crystal; system; theory; remark; energetically favoured charge state with EF at the top of the In₀.₅Ga₀.₅As valence band [e]; most stable defect charge when the Fermi energy is at the bottom of the In₀.₅Ga₀.₅As conduction band [e]
As on Ga's site near the interface of Al2O3 on As-terminated In0.5Ga0.5As(001); 5.5 Å into the In0.5Ga0.5As from interface 1, the upper As-terminated (001) face of In0.5Ga0.5As against Al2O3; r2SCAN; "one site in one model; shallow levels aren't counted"; 1; 0.00